We ran SevenNet-0 (machine-learned potential) on Ga2Al2SiO8 (space group C2/m, #12) and found that its lowest q = 0 optical phonon frequency ν_opt (minus sign if imaginary) is 105.5 cm-1.
We ran PBEsol on Si2GeSn (space group R3m) (+1.6% uniaxial strain along [1-100]) and found that its lowest q = 0 optical phonon frequency ν_opt (minus sign if imaginary) is 58.04 cm-1.
We ran PET-OMat-S (machine-learned potential) on YGdN2 (space group P-6m2, #187) and found that its lowest q = 0 optical phonon frequency ν_opt (minus sign if imaginary) is 117.0 cm-1.
When MgSnPbBr6 (space group P312) is calculated with PBEsol, the lowest q = 0 optical phonon frequency ν_opt (minus sign if imaginary) is 16.74 cm-1, the average high-frequency dielectric constant is 5.255 and the directionally averaged long-wavelength refractive index is 2.292.